MgV2O4(OH)2 (Pnma) / DFT (r2SCAN) / shear modulus: 56 GPa / Young's modulus: 141 GPa
BaF<sub>4</sub>Mo<sub>2</sub>O<sub>5</sub> (#4) / r2SCAN+rVV10 / shear modulus: 25 GPa / Young's modulus: 62 GPa
GdScO3 (Pnma) / DFT (r2SCAN) / shear modulus: 89 GPa / Young's modulus: 228 GPa
AlGaPdPt (#4) / DFT (r2SCAN) / shear modulus: 73 GPa / Young's modulus: 192 GPa
CuGe<sub>2</sub>Hf<sub>2</sub>Zn (#131) / DFT (r2SCAN) / shear modulus: 78 GPa / Young's modulus: 197 GPa
RhSn (#191) / DFT (r2SCAN) / shear modulus: 78 GPa / Young's modulus: 198 GPa
Mg<sub>7</sub>Na<sub>6</sub>Pt<sub>16</sub> (#225) / DFT (r2SCAN) / shear modulus: 38 GPa / Young's modulus: 100 GPa
N<sub>2</sub>SiTi<sub>4</sub> (#63) / DFT (r2SCAN) / shear modulus: 118 GPa / Young's modulus: 298 GPa
AlFeW<sub>12</sub> (#65) / DFT (r2SCAN) / shear modulus: 132 GPa / Young's modulus: 343 GPa
Cu<sub>2</sub>KRbTe<sub>2</sub> (#8) / DFT (r2SCAN) / shear modulus: 9 GPa / Young's modulus: 24 GPa
CTiV<sub>2</sub> (#63) / DFT (r2SCAN) / shear modulus: 123 GPa / Young's modulus: 313 GPa
Ag<sub>2</sub>Be<sub>3</sub>O<sub>4</sub> (#166) / DFT (r2SCAN) / shear modulus: 53 GPa / Young's modulus: 142 GPa
BaCaAlTaO6 (F-43m) / DFT (r2SCAN) / shear modulus: 106 GPa / Young's modulus: 266 GPa
Li<sub>4</sub>Ni<sub>5</sub>O<sub>12</sub> (#15) / r2SCAN+U / shear modulus: 68 GPa / Young's modulus: 175 GPa
AlBiO<sub>4</sub> (#109) / DFT (r2SCAN) / shear modulus: 89 GPa / Young's modulus: 230 GPa
lithium hydrogen carbonate (#4) / r2SCAN+rVV10 / shear modulus: 14 GPa / Young's modulus: 38 GPa
NaSbTe<sub>2</sub> (#166) / r2SCAN+rVV10 / shear modulus: 20 GPa / Young's modulus: 51 GPa
FeGe<sub>3</sub>Ru (#116) / DFT (r2SCAN) / shear modulus: 89 GPa / Young's modulus: 224 GPa
YPd6Sn (Fm-3m) / DFT (r2SCAN) / shear modulus: 59 GPa / Young's modulus: 156 GPa
h-zirconium ruthenium phosphide / DFT (r2SCAN) / shear modulus: 95 GPa / Young's modulus: 251 GPa
Hf<sub>3</sub>K<sub>4</sub>N<sub>16</sub>Ti<sub>9</sub> (#99) / DFT (r2SCAN) / shear modulus: 84 GPa / Young's modulus: 218 GPa
Nb<sub>2</sub>Si (#180) / DFT (PBEsol) / shear modulus: 118 GPa / Young's modulus: 297 GPa
Ge<sub>2</sub>O<sub>6</sub>Sn (#136) / r2SCAN+U / shear modulus: 126 GPa / Young's modulus: 320 GPa
V3Cu4 (Cmme) / DFT (PBEsol) / shear modulus: 53 GPa / Young's modulus: 145 GPa